Calculated properties

## monoclinic CrInTe₄ (P2/m, #10), -4.5% strain applied along the [010] axis
GGA-PBEsol results
longest Te–X distance (X = first-shell neighbor): 3.199 angstrom
mean transverse normal strain: 1.325 %

## hexagonal ZrS₂ (P6₃mc, #186), +1% (0001) biaxial strain
r2SCAN+rVV10 results
me*: 0.74 m0

## cubic Pb₂CrWO₆ (Fm-3m, #225), -1.6% strain applied along the [110] axis
r²SCAN results
net spin moment: 0.2 μ_B/atom

## rhombohedral GaAl₆P₄As₃ (R3m, #160)
PET-MAD-S 1.6 (machine-learned potential) results
atomic volume: 21 Å3/atom

## NbRh8 (I4/mmm)
GFN1-xTB (tight binding) results
atomic volume: 14 Å3/atom

## tetragonal Na₃GaI₄ (I4/mmm, #139), +3% strain applied along the [110] axis
GGA-PBEsol results
strain energy per atom: 1.595 meV per atom
uniaxial stress (+ tensile, − compressive): 0.544 GPa

## monoclinic Sn₄O₅ (C2/m, #12)
HSE results
calculated band gap: 0.0 eV

## orthorhombic PbHg₂S₂Se (Cmc2₁, #36)
r²SCAN results
calculated band gap: 1.6 eV